* Mo$_{4}$Nb$_{3}$Ti$_{2}$ [P$\bar{3}$m1, No. 164]: r2SCAN meta-GGA electronic DOS at the Fermi energy 1.05 per eV per atom
* In$_{3}$Sc$_{2}$Y$_{3}$ [Immm, No. 71]: r2SCAN meta-GGA perceptual lightness L* 79, CIE 1976 a* coordinate 1, b* value 1, CIE 1976 a,b chroma 1
* rock salt thorium monoarsenide: r²SCAN+rVV10 ε$_{1}$ at 633 nm 2.9, imaginary permittivity ε″ at 633 nm 3.8
* C$_{6}$H$_{6}$ClN$_{3}$O$_{2}$ [Pc, No. 7]: r²SCAN+rVV10 splitting of the top two valence bands 0.23 eV
* Pm$_{2}$NdCs$_{3}$Te$_{6}$ [C2/m, No. 12]: r²SCAN+rVV10 shifted to the HSE06 gap (remark: 4f levels left out) calculated offset of the absorption onset above the band gap 0.73 eV, threshold energy for direct absorption of 10 per micrometer 2.71 eV, optical absorption coefficient for vertical transitions at a wavelength of 589 nm 0.00 per μm, ideal solar conversion efficiency of a 0.5 micron thick PV cell without phonon-assisted absorption 7.1 %
* Cr$_{3}$YBa$_{2}$O$_{7}$ [Pmmm, No. 47]: r²SCAN+U mean atoms-in-molecules (AIM) charge on Ba 1.52 e, mean atoms-in-molecules (AIM) charge on Y 2.20 e, mean atoms-in-molecules (AIM) charge on Cr 1.49 e, mean atoms-in-molecules (AIM) charge on O -1.39 e
* yttrium diselenide [P2$_{1}$/c, No. 14]: r²SCAN shifted to the HSE06 gap n$_{∞}$ 3.55, electronic part of the relative permittivity (ε$_{el}$) 12.6, 589 nm refractive index 3.98, Δn(λ → ∞) 1.209, birefringence value (Δn) at λ = 589 nm 1.335, threshold energy for direct absorption of 1 per micrometer 1.69 eV
* Cu$_{2}$Sr$_{3}$O$_{5}$ [Immm, No. 71]: r2SCAN meta-GGA dE_g/dP 1.7 meV/GPa, calculated band gap volume deformation potential -0.19 eV, calculated derivative of the smallest direct gap with respect to ln V -0.31 eV, logarithmic volume derivative of the magnetic moment 0.17, B 110 GPa
* Dy3GaO6 [Cmc21]: r2SCAN meta-GGA C$_{44}$ 62.5 GPa, C$_{55}$ 54.7 GPa, C$_{66}$ 53.4 GPa
* Sr2CaInN [P4/mmm]: r²SCAN+rVV10 interband imaginary permittivity ε″ at 0.5 eV 20, interband imaginary permittivity ε″ at 0.75 eV 11, interband imaginary permittivity ε″ at 1 eV 9.8, interband imaginary permittivity ε″ at 1.25 eV 13, interband imaginary permittivity ε″ at 1.5 eV 8.7, interband imaginary permittivity ε″ at 2 eV 5.6
* TeSO$_{4}$ [Cc, No. 9]: r2SCAN meta-GGA Bader volume averaged over Te sites 16.8 Å3, Bader volume averaged over S sites 12.6 Å3, Bader volume averaged over O sites 15.3 Å3
* MgCl$_{2}$·4H$_{2}$O [Pbcn, No. 60]: HSE06 hybrid DFT calculated direct band gap 6.96 eV, calculated band-gap energy (incl. SOC) 6.96 eV
* Au$_{2}$Zr$_{3}$Hf [P4mm, No. 99]: r2SCAN meta-GGA ΔE$_{f}$ -0.5 eV/atom
* Pt$_{3}$SrSb$_{2}$ [C2/m, No. 12]: r2SCAN meta-GGA mean atoms-in-molecules (AIM) charge on Sr 1.45 e, mean atoms-in-molecules (AIM) charge on Pt -0.79 e, mean atoms-in-molecules (AIM) charge on Sb 0.46 e
* Ag$_{5}$MgY$_{6}$ [Immm, No. 71]: r2SCAN meta-GGA electron occupation of the 4d subshell per yttrium atom 2.2, DOS-weighted average of E − E$_{F}$ over occupied Y 4d states -1.76 eV, electron occupation of the 4d subshell per silver atom 9.7, DOS-weighted average of E − E$_{F}$ over occupied Ag 4d states -5.21 eV
* Pt$_{5}$RhFe$_{6}$ [Immm, No. 71]: r2SCAN meta-GGA ΔE$_{f}$ -0.3 eV/atom
* Eu2ScSbO6 [Fm-3m]: r2SCAN meta-GGA site-resolved magnetic moment (Eu) 6.87 Bohr magnetons
* InZn$_{2}$Zr$_{4}$ [Cc, No. 9]: r2SCAN meta-GGA principal EFG component V$_{zz}$ at the In site 10.9 ×10²¹ V/m², (V$_{xx}$ − V$_{yy}$)/V$_{zz}$ at the In site 0.82, In NQCC (absolute value) 204 MHz, highest pure quadrupole resonance frequency of indium 32.1 MHz
* K$_{3}$PuB$_{2}$O$_{6}$ [C2/m, No. 12]: r2SCAN meta-GGA site-resolved magnetic moment (Pu) 4.44 Bohr magnetons
* phosphenic fluoride [P2$_{1}$2$_{1}$2$_{1}$, No. 19]: r²SCAN+rVV10 shifted to the HSE06 gap n$_{∞}$ 1.54, electronic part of the relative permittivity (ε$_{el}$) 2.36, 589 nm refractive index 1.55, Δn(λ → ∞) 0.084, birefringence value (Δn) at λ = 589 nm 0.088, Abbe value 88
* Tl$_{3}$Rb$_{2}$CsF$_{6}$ [C2/m, No. 12]: r²SCAN with spin–orbit coupling valence-band spin splitting Δ$_{v}$ 0.00 meV, valence-band spin-splitting strength α$_{v}$ 0.00 eV Å, spin splitting of the conduction band 0.00 meV, spin-splitting strength α in the conduction band 0.00 eV Å
* Rb2GeTeSe2 [C2/m]: r²SCAN with spin–orbit coupling r2SCAN+SOC band gap 1.35 eV
* Sc2NiSn2 [C2/m]: r2SCAN meta-GGA resistivity × MFP, worst axis 27.0 ×10⁻¹⁶ Ω m²
* AlZn$_{2}$CuIr$_{2}$Zr$_{3}$ [Amm2, No. 38]: r2SCAN meta-GGA ΔE$_{f}$ -0.7 eV/atom